Computed values

r2SCAN run on O vacancy with extra NH, near the a-SiO2/a-InGaZnO4 interface, depth in a-InGaZnO4 = 2.2 Å, relative to interface 1 (remark: one site in one model; the glass itself may hold the carrier; the passivant doesn't stay bonded at the defect; a nearby site is lower; a lower state of another sort isn't counted; includes a wider rearrangement of the stack; an unsure charge correction; the same calculation in HSE06 missed its lab check) finished: defect level (+6/+5) above EV of a-InGaZnO4 = 0.45 eV